DFT results

* TiSnSe₂Te₂ (C2/m, monoclinic): PET-MAD-S 1.6 (machine-learned potential) (remark: doubtful: it relaxed to a cell whose proportions differ from the given one's by over 8%) bulk modulus B_0 20 GPa